Computed values

Calculations on cleavage through a sheet of interstitial B in the (100) plane of Cu (Fm-3m) (3.92 B per nm² or 1 per 4 primitive cells of the plane, neutral cell, cut between atomic planes 1.79 Å apart) with r²SCAN+rVV10 on r²SCAN geometries (remark: not checked against measurements) yield a change in the work of rigid separation from the pure host value, per boron atom of -0.67 eV, a critical stress σ$_{c}$ for rigid cleavage, estimated at the r²SCAN peak-stress opening of 24.0 GPa and a relative change in cohesive strength vs. the pure crystal (estimated at the r2SCAN peak-stress separation) of -4.9 %.